Relaxed structures from a DFT study of the ligand transfer O* + COCl2 → O-COCl* + Cl*, which hands Cl to a top Zr atom (originally bonded to 6 O) on bare monoclinic ZrO2(-111)

They can include metastable forms and reference structures, such as a clean host or a free molecule. Learned potentials proposed many of the starting structures, and made any amorphous part.

A slab (CCl2O73Zr36), relaxed in r2SCAN+rVV10 with the first 36 atoms held:
112
Lattice="11.9703 0 0 -4.9808 11.1149 0 0 0 25" pbc="T T F"
O 8.003 3.232 6
O 2.352 6.937 6
O -3.298 10.642 6
O 10.682 0.442 6.446
O 5.031 4.147 6.446
O -0.619 7.852 6.446
O 4.436 0.532 6.537
O -1.214 4.237 6.537
O 5.106 7.942 6.537
O 8.232 0.659 6.927
Zr 9.528 2.347 6.899
O 2.582 4.364 6.927
Zr 3.877 6.052 6.899
O -3.069 8.069 6.927
Zr -1.773 9.757 6.899
O 1.8 2.027 7.142
O 8.12 5.732 7.142
O 2.47 9.437 7.142
Zr 3.832 2.599 7.155
Zr -1.819 6.304 7.155
Zr 4.501 10.009 7.155
Zr 6.307 0.128 7.431
Zr 0.589 0.353 7.428
Zr 0.657 3.833 7.431
Zr 6.909 4.058 7.428
Zr 6.976 7.538 7.431
Zr 1.258 7.763 7.428
O 5.876 2.143 7.948
O 0.226 5.848 7.948
O 6.546 9.553 7.948
O -0.562 2.257 8.149
O 5.758 5.962 8.149
O 0.108 9.667 8.149
O 8.593 3.098 8.498
O 2.943 6.803 8.498
O -2.708 10.508 8.498
O 3.776 2.965 9.137
O -1.873 6.662 9.138
O 4.449 10.375 9.138
O 6.693 0.216 9.511
O 1.045 3.921 9.511
O 7.365 7.626 9.509
O 0.242 0.304 9.739
O 6.561 4.009 9.739
O 0.911 7.714 9.738
Zr -0.107 5.771 10.049
Zr 6.211 9.478 10.049
Zr 5.536 2.073 10.059
O 4.248 0.469 10.191
O -1.401 4.178 10.198
O 4.916 7.885 10.178
Zr -0.274 2.293 10.287
Zr 6.041 5.997 10.287
Zr 0.393 9.704 10.286
Zr 8.617 3.605 10.517
Zr 2.969 7.321 10.514
Zr -2.682 11.02 10.518
O 9.746 1.722 10.612
O 4.097 5.432 10.625
O -1.56 9.131 10.606
Zr 8.449 0.129 10.756
Zr 2.808 3.826 10.767
Zr -2.849 7.54 10.752
O 1.778 1.893 11.074
O 8.1 5.596 11.068
O 2.448 9.309 11.066
O 7.304 1.978 11.291
O 1.65 5.685 11.296
O -4.005 9.388 11.298
O 4.537 2.914 11.67
O -1.086 6.644 11.67
O 5.23 10.339 11.675
O -0.239 2.824 12.305
O 6.094 6.582 12.294
O 0.419 10.221 12.307
O 3.254 7.371 12.648
O 8.92 3.646 12.667
O -2.394 11.05 12.653
O 8.114 0.064 12.86
O 2.47 3.764 12.879
O -3.183 7.465 12.857
Zr 7.76 5.549 13.342
Zr 1.439 1.843 13.375
Zr 7.679 2.075 13.377
Zr 2.033 5.79 13.367
Zr 2.105 9.264 13.374
Zr -3.615 9.477 13.376
O 6.51 3.897 13.47
O 0.222 0.172 13.639
Zr 4.501 3.31 13.684
Zr -1.142 7.012 13.651
O 0.89 7.591 13.656
Zr 5.184 10.717 13.654
O 5.764 1.549 13.882
Zr -1.174 3.563 13.901
O 0.111 5.254 13.902
Zr 5.133 7.263 13.895
O 6.447 8.95 13.944
Zr -0.517 10.972 13.903
O 9.576 1.654 14.269
O 3.894 5.419 14.253
O -1.747 9.077 14.276
O 3.305 1.732 14.361
O -2.346 5.467 14.363
O 3.982 9.167 14.36
O 0.339 2.662 14.807
O 6.632 6.299 14.806
O 1.01 10.087 14.807
O 5.184 3.637 16.012
Cl 7.702 3.061 16.294
C 6.18 3.878 16.609
Cl 6.283 4.978 17.908

A slab (CCl2O73Zr36), relaxed in r2SCAN+rVV10 with the first 36 atoms held:
112
Lattice="11.9703 0 0 -4.9808 11.1149 0 0 0 25" pbc="T T F"
O 8.003 3.232 6
O 2.352 6.937 6
O -3.298 10.642 6
O 10.682 0.442 6.446
O 5.031 4.147 6.446
O -0.619 7.852 6.446
O 4.436 0.532 6.537
O -1.214 4.237 6.537
O 5.106 7.942 6.537
O 8.232 0.659 6.927
Zr 9.528 2.347 6.899
O 2.582 4.364 6.927
Zr 3.877 6.052 6.899
O -3.069 8.069 6.927
Zr -1.773 9.757 6.899
O 1.8 2.027 7.142
O 8.12 5.732 7.142
O 2.47 9.437 7.142
Zr 3.832 2.599 7.155
Zr -1.819 6.304 7.155
Zr 4.501 10.009 7.155
Zr 6.307 0.128 7.431
Zr 0.589 0.353 7.428
Zr 0.657 3.833 7.431
Zr 6.909 4.058 7.428
Zr 6.976 7.538 7.431
Zr 1.258 7.763 7.428
O 5.876 2.143 7.948
O 0.226 5.848 7.948
O 6.546 9.553 7.948
O -0.562 2.257 8.149
O 5.758 5.962 8.149
O 0.108 9.667 8.149
O 8.593 3.098 8.498
O 2.943 6.803 8.498
O -2.708 10.508 8.498
O 3.779 2.965 9.132
O -1.873 6.664 9.138
O 4.446 10.376 9.139
O 6.698 0.216 9.512
O 1.04 3.922 9.509
O 7.365 7.626 9.509
O 0.24 0.304 9.737
O 6.561 4.007 9.741
O 0.913 7.716 9.737
Zr -0.11 5.773 10.049
Zr 6.208 9.48 10.047
Zr 5.548 2.067 10.052
O 4.252 0.469 10.184
O -1.403 4.178 10.204
O 4.915 7.884 10.177
Zr -0.278 2.293 10.289
Zr 6.042 5.998 10.288
Zr 0.394 9.704 10.289
Zr 8.614 3.599 10.525
Zr 2.969 7.321 10.517
Zr -2.68 11.022 10.514
O 9.745 1.723 10.613
O 4.098 5.428 10.627
O -1.558 9.132 10.609
Zr 2.797 3.831 10.746
Zr 8.445 0.134 10.767
Zr -2.85 7.542 10.751
O 1.78 1.893 11.063
O 8.104 5.594 11.068
O 2.45 9.306 11.076
O 7.302 1.981 11.307
O 1.648 5.69 11.293
O -4.002 9.393 11.295
O 4.527 2.904 11.65
O -1.083 6.646 11.669
O 5.228 10.342 11.669
O -0.232 2.826 12.306
O 6.096 6.59 12.29
O 0.424 10.232 12.308
O 8.923 3.643 12.684
O 3.263 7.354 12.657
O -2.382 11.058 12.652
O 8.106 0.068 12.87
O 2.468 3.768 12.852
O -3.178 7.471 12.852
Zr 7.762 5.556 13.341
Zr 1.45 1.843 13.368
Zr 7.698 2.082 13.422
O 6.497 3.912 13.442
Zr 2.042 5.781 13.37
Zr 2.111 9.264 13.379
Zr -3.606 9.481 13.373
O 0.237 0.172 13.634
Zr 4.51 3.317 13.62
Zr -1.137 7.017 13.648
Zr 5.193 10.718 13.646
O 0.896 7.59 13.653
O 5.767 1.568 13.901
Zr -1.163 3.558 13.909
O 0.119 5.255 13.914
Zr 5.147 7.269 13.901
O 6.456 8.951 13.939
Zr -0.507 10.983 13.904
O 9.632 1.619 14.221
O 3.907 5.377 14.269
O -1.739 9.08 14.274
O 3.316 1.755 14.357
O -2.342 5.477 14.358
O 3.987 9.165 14.36
O 0.367 2.667 14.809
O 6.651 6.322 14.799
O 1.014 10.091 14.809
O 7.641 2.984 15.766
C 8.202 3.393 16.733
Cl 9.926 3.442 16.899
Cl 7.373 3.981 18.112

A slab (CCl2O73Zr36), relaxed in r2SCAN+rVV10 with the first 36 atoms held:
112
Lattice="11.9703 0 0 -4.9808 11.1149 0 0 0 25" pbc="T T F"
O 8.003 3.232 6
O 2.352 6.937 6
O -3.298 10.642 6
O 10.682 0.442 6.446
O 5.031 4.147 6.446
O -0.619 7.852 6.446
O 4.436 0.532 6.537
O -1.214 4.237 6.537
O 5.106 7.942 6.537
O 8.232 0.659 6.927
Zr 9.528 2.347 6.899
O 2.582 4.364 6.927
Zr 3.877 6.052 6.899
O -3.069 8.069 6.927
Zr -1.773 9.757 6.899
O 1.8 2.027 7.142
O 8.12 5.732 7.142
O 2.47 9.437 7.142
Zr 3.832 2.599 7.155
Zr -1.819 6.304 7.155
Zr 4.501 10.009 7.155
Zr 6.307 0.128 7.431
Zr 0.589 0.353 7.428
Zr 0.657 3.833 7.431
Zr 6.909 4.058 7.428
Zr 6.976 7.538 7.431
Zr 1.258 7.763 7.428
O 5.876 2.143 7.948
O 0.226 5.848 7.948
O 6.546 9.553 7.948
O -0.562 2.257 8.149
O 5.758 5.962 8.149
O 0.108 9.667 8.149
O 8.593 3.098 8.498
O 2.943 6.803 8.498
O -2.708 10.508 8.498
O 3.771 2.953 9.141
O -1.879 6.648 9.136
O 4.441 10.353 9.141
O 6.692 0.209 9.512
O 1.042 3.916 9.513
O 7.357 7.625 9.509
O 0.244 0.301 9.736
O 6.561 4.004 9.737
O 0.912 7.71 9.734
Zr 5.538 2.068 10.048
Zr -0.103 5.771 10.054
Zr 6.207 9.473 10.051
O 4.256 0.471 10.223
O -1.39 4.174 10.242
O 4.918 7.881 10.224
Zr -0.277 2.282 10.29
Zr 6.044 5.992 10.286
Zr 0.392 9.695 10.291
Zr 8.617 3.6 10.515
Zr 2.96 7.3 10.526
Zr -2.684 11.017 10.516
O 9.729 1.714 10.579
O 4.092 5.424 10.601
O -1.57 9.14 10.584
Zr 8.447 0.118 10.761
Zr 2.794 3.836 10.77
Zr -2.853 7.54 10.751
O 1.783 1.894 11.08
O 8.105 5.59 11.066
O 2.446 9.291 11.079
O 7.294 1.972 11.298
O 1.65 5.681 11.308
O -4.005 9.39 11.298
O -1.079 6.698 11.642
O 4.563 2.948 11.666
O 5.244 10.365 11.673
O -0.29 2.684 12.325
O 6.083 6.504 12.301
O 0.397 10.152 12.327
O 8.902 3.627 12.654
O 3.219 7.332 12.682
O -2.409 11.053 12.661
O 8.107 0.033 12.86
O 2.45 3.747 12.879
O -3.182 7.456 12.854
Zr 1.434 1.825 13.385
Zr 7.68 2.048 13.378
Zr 7.752 5.537 13.376
Zr 2.035 5.755 13.437
Zr 2.093 9.228 13.394
Zr -3.616 9.472 13.382
Zr 4.517 3.291 13.645
Zr -1.147 6.98 13.629
O 0.231 0.159 13.739
O 6.555 3.854 13.678
O 0.039 5.194 13.663
Zr 5.179 10.697 13.657
O 0.887 7.539 13.76
O 5.755 1.514 13.869
Zr -1.21 3.537 13.88
Zr 5.14 7.24 13.894
O 6.427 8.938 13.865
Zr -0.525 10.943 13.919
O 4.013 5.342 14.18
O 9.54 1.645 14.287
O -1.757 9.075 14.284
O 3.304 1.743 14.382
O -2.353 5.451 14.37
O 3.979 9.15 14.363
O 0.349 2.717 14.821
O 6.672 6.375 14.804
O 1.006 10.072 14.82
O 1.824 5.186 15.785
C 1.181 4.597 16.596
Cl -0.445 5.043 17.001
Cl 1.811 3.338 17.566

A slab (CCl2O73Zr36), relaxed in r2SCAN+rVV10 with the first 36 atoms held:
112
Lattice="11.9703 0 0 -4.9808 11.1149 0 0 0 25" pbc="T T F"
O 8.003 3.232 6
O 2.352 6.937 6
O -3.298 10.642 6
O 10.682 0.442 6.446
O 5.031 4.147 6.446
O -0.619 7.852 6.446
O 4.436 0.532 6.537
O -1.214 4.237 6.537
O 5.106 7.942 6.537
O 8.232 0.659 6.927
Zr 9.528 2.347 6.899
O 2.582 4.364 6.927
Zr 3.877 6.052 6.899
O -3.069 8.069 6.927
Zr -1.773 9.757 6.899
O 1.8 2.027 7.142
O 8.12 5.732 7.142
O 2.47 9.437 7.142
Zr 3.832 2.599 7.155
Zr -1.819 6.304 7.155
Zr 4.501 10.009 7.155
Zr 6.307 0.128 7.431
Zr 0.589 0.353 7.428
Zr 0.657 3.833 7.431
Zr 6.909 4.058 7.428
Zr 6.976 7.538 7.431
Zr 1.258 7.763 7.428
O 5.876 2.143 7.948
O 0.226 5.848 7.948
O 6.546 9.553 7.948
O -0.562 2.257 8.149
O 5.758 5.962 8.149
O 0.108 9.667 8.149
O 8.593 3.098 8.498
O 2.943 6.803 8.498
O -2.708 10.508 8.498
O 3.779 2.971 9.129
O -1.87 6.655 9.136
O 4.442 10.388 9.145
O 6.707 0.214 9.519
O 1.041 3.918 9.515
O 7.361 7.632 9.505
O 0.244 0.318 9.739
O 6.551 4.007 9.736
O 0.92 7.719 9.737
Zr -0.103 5.775 10.049
Zr 5.554 2.062 10.056
Zr 6.191 9.497 10.059
O 4.257 0.463 10.161
O -1.399 4.179 10.224
O 4.912 7.884 10.17
Zr -0.3 2.309 10.32
Zr 6.054 6.01 10.291
Zr 0.406 9.706 10.29
Zr 8.591 3.608 10.506
Zr 2.972 7.326 10.525
Zr -2.668 10.992 10.474
O 9.744 1.738 10.612
O 4.107 5.429 10.641
O -1.551 9.128 10.593
Zr 2.815 3.856 10.729
Zr -2.857 7.532 10.742
Zr 8.456 0.137 10.81
O 8.096 5.606 11.042
O 1.788 1.882 11.058
O 2.457 9.305 11.084
O 7.306 1.99 11.306
O 1.649 5.688 11.297
O -3.986 9.393 11.269
O 4.489 2.864 11.646
O -1.066 6.655 11.665
O 5.219 10.337 11.689
O 6.111 6.638 12.287
O 0.43 10.228 12.31
O -0.19 2.844 12.392
O 8.929 3.708 12.637
O -2.322 11.076 12.605
O 3.259 7.352 12.661
O 2.458 3.744 12.845
O -3.185 7.479 12.831
O 8.066 0.061 12.911
Zr 1.56 1.752 13.167
O 6.449 3.933 13.274
Zr -3.602 9.47 13.34
O 0.294 0.194 13.416
Zr 7.724 5.568 13.378
Zr 2.023 5.752 13.383
Zr 2.141 9.256 13.379
Zr 7.677 2.113 13.454
Zr 4.506 3.337 13.616
Zr -1.114 7.053 13.632
O 0.906 7.554 13.663
Zr 5.226 10.749 13.716
O 9.722 1.642 13.894
Zr -1.374 3.613 13.866
Zr 5.138 7.303 13.895
Zr -0.477 10.973 13.919
O 5.75 1.597 13.957
O 0.147 5.139 13.979
O 6.501 8.97 13.956
O 3.903 5.359 14.242
O -1.725 9.091 14.237
O 3.255 1.745 14.346
O -2.302 5.542 14.262
O 4.005 9.155 14.356
O 6.612 6.332 14.797
O 1.019 10.065 14.807
O 0.113 2.342 15.113
Cl 8.321 3.329 15.671
O 11.117 0.403 15.788
C -0.216 1.43 15.957
Cl 0.386 1.741 17.584

A slab (CCl2O73Zr36), relaxed in r2SCAN+rVV10 with the first 36 atoms held:
112
Lattice="11.9703 0 0 -4.9808 11.1149 0 0 0 25" pbc="T T F"
O 8.003 3.232 6
O 2.352 6.937 6
O -3.298 10.642 6
O 10.682 0.442 6.446
O 5.031 4.147 6.446
O -0.619 7.852 6.446
O 4.436 0.532 6.537
O -1.214 4.237 6.537
O 5.106 7.942 6.537
O 8.232 0.659 6.927
Zr 9.528 2.347 6.899
O 2.582 4.364 6.927
Zr 3.877 6.052 6.899
O -3.069 8.069 6.927
Zr -1.773 9.757 6.899
O 1.8 2.027 7.142
O 8.12 5.732 7.142
O 2.47 9.437 7.142
Zr 3.832 2.599 7.155
Zr -1.819 6.304 7.155
Zr 4.501 10.009 7.155
Zr 6.307 0.128 7.431
Zr 0.589 0.353 7.428
Zr 0.657 3.833 7.431
Zr 6.909 4.058 7.428
Zr 6.976 7.538 7.431
Zr 1.258 7.763 7.428
O 5.876 2.143 7.948
O 0.226 5.848 7.948
O 6.546 9.553 7.948
O -0.562 2.257 8.149
O 5.758 5.962 8.149
O 0.108 9.667 8.149
O 8.593 3.098 8.498
O 2.943 6.803 8.498
O -2.708 10.508 8.498
O 3.771 2.948 9.138
O -1.887 6.621 9.135
O 4.441 10.359 9.139
O 6.695 0.21 9.516
O 1.036 3.91 9.524
O 7.357 7.626 9.506
O 0.244 0.316 9.739
O 6.561 4.004 9.734
O 0.912 7.707 9.732
Zr 5.54 2.069 10.048
Zr 6.204 9.48 10.048
Zr -0.097 5.773 10.058
O 4.265 0.466 10.224
O 4.915 7.886 10.219
O -1.382 4.168 10.304
Zr 6.049 5.999 10.281
Zr 0.398 9.692 10.291
Zr -0.293 2.297 10.359
Zr 8.612 3.597 10.515
Zr 2.958 7.295 10.535
O -1.574 9.139 10.545
Zr -2.679 10.994 10.474
O 9.723 1.722 10.585
O 4.097 5.427 10.591
Zr -2.855 7.546 10.741
Zr 8.445 0.115 10.762
Zr 2.806 3.861 10.757
O 1.802 1.881 11.069
O 8.103 5.585 11.065
O 2.45 9.281 11.07
O 7.303 1.983 11.306
O 1.647 5.675 11.311
O -4.005 9.41 11.283
O -1.065 6.737 11.623
O 4.567 2.947 11.657
O 5.252 10.384 11.662
O 6.074 6.532 12.285
O 0.384 10.105 12.333
O -0.262 2.598 12.446
O -2.393 11.053 12.618
O 8.922 3.635 12.697
O 3.199 7.313 12.69
O 8.067 0.001 12.841
O 2.455 3.717 12.847
O -3.194 7.493 12.817
Zr 1.541 1.727 13.206
Zr 7.684 2.018 13.384
Zr 7.714 5.563 13.361
Zr 2.103 9.194 13.389
Zr -3.622 9.475 13.381
Zr 2.006 5.7 13.481
Zr 4.535 3.296 13.638
O 6.556 3.849 13.614
O -0.015 5.149 13.638
Zr -1.144 7.016 13.607
Zr 5.187 10.704 13.646
O 0.284 0.19 13.796
O 0.896 7.497 13.802
O 6.438 8.944 13.841
O 5.77 1.506 13.889
Zr 5.115 7.25 13.888
Zr -0.498 10.923 13.937
Zr -1.365 3.631 13.975
O 4.029 5.329 14.146
O 9.585 1.56 14.15
O 3.314 1.721 14.338
O -2.385 5.55 14.264
O -1.755 9.091 14.266
O 3.988 9.146 14.344
O 6.645 6.382 14.79
O 1.022 10.052 14.818
O 0.706 2.827 14.967
O 1.827 4.682 15.545
C 1.348 3.573 15.778
Cl 10.09 3.554 16.369
Cl 1.583 2.913 17.37

A slab (CCl2O73Zr36), relaxed in r2SCAN+rVV10 with the first 36 atoms held:
112
Lattice="11.9703 0 0 -4.9808 11.1149 0 0 0 25" pbc="T T F"
O 8.003 3.232 6
O 2.352 6.937 6
O -3.298 10.642 6
O 10.682 0.442 6.446
O 5.031 4.147 6.446
O -0.619 7.852 6.446
O 4.436 0.532 6.537
O -1.214 4.237 6.537
O 5.106 7.942 6.537
O 8.232 0.659 6.927
Zr 9.528 2.347 6.899
O 2.582 4.364 6.927
Zr 3.877 6.052 6.899
O -3.069 8.069 6.927
Zr -1.773 9.757 6.899
O 1.8 2.027 7.142
O 8.12 5.732 7.142
O 2.47 9.437 7.142
Zr 3.832 2.599 7.155
Zr -1.819 6.304 7.155
Zr 4.501 10.009 7.155
Zr 6.307 0.128 7.431
Zr 0.589 0.353 7.428
Zr 0.657 3.833 7.431
Zr 6.909 4.058 7.428
Zr 6.976 7.538 7.431
Zr 1.258 7.763 7.428
O 5.876 2.143 7.948
O 0.226 5.848 7.948
O 6.546 9.553 7.948
O -0.562 2.257 8.149
O 5.758 5.962 8.149
O 0.108 9.667 8.149
O 8.593 3.098 8.498
O 2.943 6.803 8.498
O -2.708 10.508 8.498
O 3.78 2.991 9.127
O -1.87 6.686 9.138
O 4.442 10.361 9.141
O 6.697 0.201 9.508
O 1.042 3.927 9.513
O 7.375 7.626 9.513
O 0.249 0.317 9.746
O 6.566 4.013 9.749
O 0.923 7.724 9.719
Zr 6.215 9.476 10.04
O 4.244 0.479 10.142
Zr 5.549 2.065 10.051
Zr -0.115 5.797 10.074
O -1.404 4.184 10.193
O 4.927 7.874 10.185
Zr -0.289 2.315 10.306
Zr 6.067 5.998 10.302
Zr 0.385 9.701 10.277
Zr 8.613 3.592 10.517
Zr 2.973 7.311 10.501
Zr -2.681 11.046 10.505
O 9.739 1.708 10.595
O -1.566 9.165 10.62
Zr 2.794 3.846 10.733
O 4.12 5.428 10.655
Zr 8.439 0.131 10.766
Zr -2.828 7.538 10.772
O 1.76 1.934 11.098
O 8.157 5.593 11.079
O 2.446 9.285 11.088
O 7.285 1.952 11.297
O 1.665 5.698 11.309
O -4.004 9.404 11.302
O 4.483 2.855 11.643
O -1.053 6.717 11.657
O 5.226 10.325 11.665
O -0.283 2.848 12.333
O 6.199 6.605 12.292
O 0.42 10.282 12.286
O 8.923 3.575 12.624
O -2.378 11.103 12.625
O 3.363 7.343 12.659
O 8.082 0.047 12.875
O 2.487 3.833 12.88
O -3.156 7.501 12.908
O 6.488 3.933 13.234
Zr 2.113 9.261 13.348
Zr 1.441 1.912 13.359
Zr 7.673 2.084 13.436
Zr 7.868 5.492 13.355
Zr 2.26 5.823 13.405
O 0.903 7.479 13.421
Zr -3.618 9.553 13.355
Zr 4.551 3.333 13.596
Zr 5.188 10.663 13.635
O 0.245 0.23 13.664
Zr -1.133 7.266 13.692
Zr 5.276 7.26 13.906
Zr -0.518 11.027 13.882
O 5.782 1.6 13.975
Zr -1.354 3.346 13.998
O -1.869 5.423 14.038
O 6.489 8.98 13.967
O 9.68 1.508 14.158
O 4.114 5.38 14.197
O 3.31 1.777 14.323
O 3.987 9.131 14.342
O -1.765 9.209 14.277
O 0.393 2.893 14.775
O 6.802 6.337 14.775
O 0.971 10.014 14.759
O 1.42 5.688 15.377
Cl 8.308 3.571 15.579
O -0.393 6.947 15.773
C 0.61 6.311 16.111
Cl 0.963 6.247 17.822

A slab (CCl2O73Zr36), relaxed in r2SCAN+rVV10 with the first 36 atoms held:
112
Lattice="11.9703 0 0 -4.9808 11.1149 0 0 0 25" pbc="T T F"
O 8.003 3.232 6
O 2.352 6.937 6
O -3.298 10.642 6
O 10.682 0.442 6.446
O 5.031 4.147 6.446
O -0.619 7.852 6.446
O 4.436 0.532 6.537
O -1.214 4.237 6.537
O 5.106 7.942 6.537
O 8.232 0.659 6.927
Zr 9.528 2.347 6.899
O 2.582 4.364 6.927
Zr 3.877 6.052 6.899
O -3.069 8.069 6.927
Zr -1.773 9.757 6.899
O 1.8 2.027 7.142
O 8.12 5.732 7.142
O 2.47 9.437 7.142
Zr 3.832 2.599 7.155
Zr -1.819 6.304 7.155
Zr 4.501 10.009 7.155
Zr 6.307 0.128 7.431
Zr 0.589 0.353 7.428
Zr 0.657 3.833 7.431
Zr 6.909 4.058 7.428
Zr 6.976 7.538 7.431
Zr 1.258 7.763 7.428
O 5.876 2.143 7.948
O 0.226 5.848 7.948
O 6.546 9.553 7.948
O -0.562 2.257 8.149
O 5.758 5.962 8.149
O 0.108 9.667 8.149
O 8.593 3.098 8.498
O 2.943 6.803 8.498
O -2.708 10.508 8.498
O 3.771 2.948 9.138
O -1.887 6.621 9.135
O 4.441 10.36 9.139
O 6.695 0.21 9.516
O 1.036 3.91 9.524
O 7.357 7.626 9.506
O 0.244 0.316 9.739
O 6.562 4.004 9.734
O 0.912 7.707 9.731
Zr 5.54 2.069 10.048
Zr 6.204 9.48 10.048
Zr -0.097 5.773 10.058
O 4.265 0.466 10.224
O 4.915 7.886 10.218
O -1.382 4.168 10.304
Zr 6.049 5.999 10.281
Zr 0.398 9.692 10.291
Zr -0.293 2.297 10.358
Zr 8.612 3.597 10.515
Zr 2.958 7.295 10.535
O -1.573 9.139 10.545
Zr -2.679 10.994 10.474
O 9.722 1.723 10.585
O 4.097 5.427 10.591
Zr -2.855 7.546 10.741
Zr 8.445 0.115 10.763
Zr 2.806 3.861 10.756
O 1.802 1.881 11.069
O 8.103 5.585 11.065
O 2.451 9.281 11.07
O 7.303 1.983 11.306
O 1.647 5.675 11.311
O -4.004 9.409 11.283
O -1.065 6.737 11.623
O 4.567 2.946 11.657
O 5.252 10.384 11.662
O 6.074 6.533 12.285
O 0.384 10.106 12.333
O -0.261 2.598 12.446
O -2.393 11.053 12.618
O 8.922 3.636 12.697
O 3.199 7.313 12.69
O 8.068 0.001 12.841
O 2.456 3.717 12.847
O -3.194 7.493 12.817
Zr 1.541 1.727 13.206
Zr 7.683 2.018 13.384
Zr 7.714 5.563 13.361
Zr 2.103 9.194 13.389
Zr -3.621 9.475 13.381
Zr 2.006 5.7 13.481
Zr 4.535 3.296 13.638
O 6.556 3.85 13.614
O -0.015 5.149 13.638
Zr -1.144 7.015 13.607
Zr 5.187 10.704 13.646
O 0.284 0.19 13.796
O 0.896 7.497 13.802
O 6.438 8.944 13.841
O 5.771 1.506 13.89
Zr 5.115 7.25 13.888
Zr -0.498 10.923 13.937
Zr -1.365 3.631 13.975
O 4.029 5.329 14.146
O 9.586 1.561 14.15
O 3.314 1.721 14.338
O -2.385 5.55 14.264
O -1.755 9.092 14.266
O 3.987 9.146 14.344
O 6.645 6.383 14.79
O 1.022 10.052 14.818
O 0.707 2.827 14.967
O 1.827 4.682 15.545
C 1.349 3.574 15.778
Cl 10.091 3.555 16.369
Cl 1.583 2.913 17.369

A slab (CCl2O73Zr36), relaxed in r2SCAN+rVV10 with the first 36 atoms held:
112
Lattice="11.9703 0 0 -4.9808 11.1149 0 0 0 25" pbc="T T F"
O 8.003 3.232 6
O 2.352 6.937 6
O -3.298 10.642 6
O 10.682 0.442 6.446
O 5.031 4.147 6.446
O -0.619 7.852 6.446
O 4.436 0.532 6.537
O -1.214 4.237 6.537
O 5.106 7.942 6.537
O 8.232 0.659 6.927
Zr 9.528 2.347 6.899
O 2.582 4.364 6.927
Zr 3.877 6.052 6.899
O -3.069 8.069 6.927
Zr -1.773 9.757 6.899
O 1.8 2.027 7.142
O 8.12 5.732 7.142
O 2.47 9.437 7.142
Zr 3.832 2.599 7.155
Zr -1.819 6.304 7.155
Zr 4.501 10.009 7.155
Zr 6.307 0.128 7.431
Zr 0.589 0.353 7.428
Zr 0.657 3.833 7.431
Zr 6.909 4.058 7.428
Zr 6.976 7.538 7.431
Zr 1.258 7.763 7.428
O 5.876 2.143 7.948
O 0.226 5.848 7.948
O 6.546 9.553 7.948
O -0.562 2.257 8.149
O 5.758 5.962 8.149
O 0.108 9.667 8.149
O 8.593 3.098 8.498
O 2.943 6.803 8.498
O -2.708 10.508 8.498
O 3.764 2.942 9.129
O -1.885 6.615 9.139
O 4.433 10.349 9.141
O 6.694 0.207 9.518
O 1.023 3.92 9.514
O 7.369 7.597 9.514
O 0.238 0.308 9.738
O 6.572 4.002 9.733
O 0.925 7.722 9.73
Zr 5.536 2.067 10.05
Zr -0.107 5.773 10.046
Zr 6.22 9.468 10.03
O 4.259 0.471 10.238
O 4.939 7.872 10.221
O -1.388 4.168 10.311
Zr 6.047 5.97 10.295
Zr 0.391 9.695 10.29
Zr -0.279 2.293 10.351
Zr 8.623 3.561 10.537
Zr 2.978 7.319 10.509
Zr -2.693 11.024 10.503
O 9.724 1.705 10.569
O 4.082 5.433 10.564
O -1.578 9.131 10.551
Zr 2.792 3.84 10.735
Zr -2.845 7.537 10.743
Zr 8.448 0.127 10.779
O 1.77 1.901 11.072
O 8.13 5.535 11.123
O 2.459 9.314 11.109
O 7.286 1.981 11.299
O 1.647 5.69 11.287
O -4.001 9.399 11.274
O 4.54 2.996 11.622
O -1.041 6.721 11.639
O 5.251 10.338 11.636
O 6.051 6.399 12.322
O 0.363 10.075 12.327
O -0.355 2.618 12.411
O 3.262 7.313 12.632
O -2.406 11.027 12.636
O 2.441 3.752 12.842
O -3.192 7.48 12.811
O 8.195 0.089 12.915
O 8.92 3.498 12.86
Zr 1.379 1.817 13.389
Zr 7.53 2.063 13.441
Zr 7.765 5.504 13.394
Zr 2.052 5.779 13.365
Zr 2.098 9.251 13.392
Zr -3.587 9.455 13.359
O 5.626 1.496 13.568
Zr 4.429 3.274 13.616
Zr -1.123 7.08 13.612
Zr 5.273 10.488 13.616
O 6.468 3.848 13.667
O 0.247 0.077 13.789
O 0.115 5.275 13.833
O 0.945 7.58 13.752
O 6.446 8.817 13.757
Zr 5.117 7.144 13.922
Zr -0.558 10.94 13.896
Zr -1.119 3.705 14.113
O -2.314 5.599 14.244
O 3.886 5.348 14.282
O -1.742 9.074 14.28
O 3.295 1.723 14.368
O 4 9.055 14.361
O 9.695 1.234 14.729
O 0.475 2.74 14.826
O 6.676 6.33 14.816
O 1.032 10.157 14.79
O 7.718 1.604 15.644
C 8.868 1.167 15.716
Cl 9.935 3.696 16.422
Cl 9.384 0.284 17.1
